Simulation summary

1. monoclinic AlGa$_{3}$In$_{2}$Sb$_{6}$ (space group Pm), neutral Sb self-interstitial (Sb$_{i}$), 24 atoms per supercell: hybrid DFT (HSE06) computed electronic gap between occupied and empty levels 0.000 eV
2. KCuS (space group P63/mmc), neutral S-on-Cu antisite, 24-atom cell: TM computed electronic gap between occupied and empty levels 0.000 eV